Simulation summary

Q: What does HSE06 hybrid DFT give for hydrogen at an interstitial site in monoclinic ZrO2 (lowest-energy structure on the migration pathway) (remark: not checked against measurements)?
A: The relaxation volume in charge state -1 with the Fermi level at the valence band maximum is 2.7 Å^3 and the relaxation volume ΔV_rel of the -1 charge state, Fermi energy at the conduction band edge is 3.3 Å^3.

Q: What does scalar-relativistic r2SCAN give for the isolated neutral Ne–Pt diatomic system (lowest-energy spin-unrestricted solution found)?
A: The number of spin-up minus spin-down electrons with the atoms 2.4 Å apart is 2, the number of spin-up minus spin-down electrons with the atoms 2.6 Å apart is 2 and the number of spin-up minus spin-down electrons with the atoms 2.8 Å apart is 2.

Q: What does rev-vdW-DF2 give for the reaction Rh(acac)(CO)2* → Rh(acac)(CO)* + CO* on Rh(111) precovered with 10.2 Si per nm² (1.57 nm² cell, acac: acetylacetonate) (remark: this method missed its lab check on clean surfaces' barriers; it binds differently on the clean surface)?
A: The transition-state destabilisation relative to the clean surface, both energies referenced to the gas (positive = less stable) is 0.87 eV.

Task: estimate the rev-vdW-DF2//r2SCAN+rVV10 result for the reaction ZrCl4 → ZrCl3* + Cl* at a full inhibitor layer of butanethiol (bound by BuSH → C4H9* + S* + ½ H2; 2.7 per nm²), less one molecule per cell, on clean W(110) (cell footprint 1.48 nm²) (remark: not checked against measurements).
Answer: ΔEr for forming the adsorbed products from the non-interacting reactants -2.14 eV